Calculations on Rb3Mn2Br7 [I4/mmm] with r2SCAN yield a net moment of 0.00 μB per atom.
With Boltzmann equation in r2SCAN, we obtain for Zr8O3N [C2/m, No. 12] (remark: without scattering by electrons; metallic, and in good metals electrons carry most of the heat; the lattice part leaves out scattering by electrons, so may be too high) a ratio of the best direction's lattice thermal conductivity to the worst's at 300 K by the Boltzmann equation in r2SCAN of 1.23, a lattice thermal conductivity in its worst direction at 300 K by the Boltzmann equation in r2SCAN of 13.48 W/(m K) and a mean lattice thermal conductivity in r2SCAN at 300 K of 15.5 W/(m K).
With r2SCAN+U with independent particles and HSE06's gap, at long wavelengths, we obtain for CuFeO3 [R-3, No. 148] (gap: HSE06, wavelength: 193, thickness: 500) a long-wave refractive index by independent particles of 3.15 and a long-wave birefringence by independent particles of 0.095.
Calculations on CrB-type ZrAl [Cmcm, No. 63] with r2SCAN, from the Fermi surface yield a mean plasma frequency of 4.50 eV.
With r2SCAN, we obtain for ZrSnSe4 [P2/m, No. 10] a bulk modulus of 22 GPa.
With r2SCAN with the gap of HSE06, with independent particles, we obtain for CaLaMgTaO6 [Pc, No. 7] a highest principal long-wave refractive index of 2.01 and an energy of the single oscillator that stands for its dispersion of 9.9 eV.
With r2SCAN+rVV10, we obtain for Mo2TeSe3 [P3m1] a shear modulus of 34 GPa and a Young's modulus of 82 GPa.
Calculations on Ti2NCl2 MXene with vdW-DF3-opt2 yield a volume of 15.0 Å³ per atom.